Calculated properties

Q: What does AM05 give for HfCu2Si2 (space group I4/mmm)?
A: The N(E) within ~0.4 eV of E_F is 0.273 states/eV per atom.

Q: What does DFT (PBEsol) give for antimony at the tungsten position (Sb_W) (site 2 of 4) in rhombohedral WSiC2 (space group R3m) (6.25% Sb)?
A: The N(E) within ~0.4 eV of E_F is 0.336 states/eV per atom.

Q: What does r2SCAN meta-GGA give for a neutral silicon interstitial (Si_i) in monoclinic Ni4ZrHf2Si4 (space group C2/m) (33-atom cell)?
A: The N(E) within ~0.4 eV of E_F is 0.379 states/eV per atom.

Task: estimate the rev-vdW-DF2 result for Ru4SeCl9Br2 (space group Cm) (close pair).
Answer: N(E) within ~0.4 eV of E_F 0.640 states/eV per atom

Q: What does HSE06 hybrid DFT give for a neutral gallium-on-germanium antisite defect (Ga_Ge) (site 5 of 5) in monoclinic GaTi4Ge7 (space group C2) (48-atom cell)?
A: The N(E) within ~0.4 eV of E_F is 0.233 states/eV per atom.

Q: What does v2-sregTM give for rhombohedral Pt3RhSc3 (space group R-3)?
A: The N(E) within ~0.4 eV of E_F is 0.496 states/eV per atom.

Q: What does vdW-DF3-opt2 give for YNiAlGa (space group Cmc21)?
A: The N(E) within ~0.4 eV of E_F is 0.457 states/eV per atom and the enthalpy of mixing ΔH_mix from the Cmcm end members YNiGa2 and YNiAl2 is 1.872 meV/atom.

Q: What does MS-PBEl give for neutral nitrogen in an interstitial position (N_i) in orthorhombic Y3GeC (space group Cmcm) (30-atom cell)?
A: The N(E) within ~0.4 eV of E_F is 0.556 states/eV per atom.

Q: What does TASK give for trigonal Zr2Hf3Se6Te4 (space group P3m1)?
A: The N(E) within ~0.4 eV of E_F is 0.144 states/eV per atom.

Task: estimate the revTPSS result for Si substituting for C (site 3 of 3) in Cu2C3S3 (space group P-1) (16.7% Si).
Answer: N(E) within ~0.4 eV of E_F 0.251 states/eV per atom

Q: What does WC give for cubic Mn3Si (space group Fm-3m) (remark: doubtful)?
A: The N(E) within ~0.4 eV of E_F is 0.958 states/eV per atom, the spin polarization around the Fermi energy is 63.92 % and the maximum site-projected spin moment is 2.160 Bohr magnetons.
As measured, Mn3Si (Fm-3m) has an ordered moment of 0.19 μB (D0_3, for Mn, 4.2 K, B/D sites).

Q: What does MS1 give for lanthanum at the scandium position (La_Sc) in cubic Al4TaSc (space group F-43m) (1 in 4)?
A: The N(E) within ~0.4 eV of E_F is 0.322 states/eV per atom.